When gaseous GeH2Me (name: dihydrido(methyl)germanium) is calculated with ωB97X-D3(BJ), the Hirshfeld charge on the Ge atom is 0.20 e, the Hirshfeld charge on each lone H on the central Ge is -0.06 e, the Hirshfeld charge on the methyl ligand is -0.08 e, the Hirshfeld spin population on the Ge atom is 0.80, the Hirshfeld spin population on each lone H on the central Ge is 0.05 and the Hirshfeld spin population on the methyl ligand is 0.09.
When a single Pt adatom on Rh(100) is calculated with transition-state theory on PBEsol with r2SCAN+rVV10's prefactor (remark: the same calculation in r2SCAN+rVV10 missed its lab check on barriers), the rate per path of hopping in the easiest direction (25 °C) is 4.7e-06 s⁻¹, the rate per path of hopping in the easiest direction (100 °C) is 0.017 s⁻¹, the rate per path of hopping in the easiest direction (250 °C) is 180 s⁻¹ and the rate per path of hopping in the easiest direction (400 °C) is 32000 s⁻¹.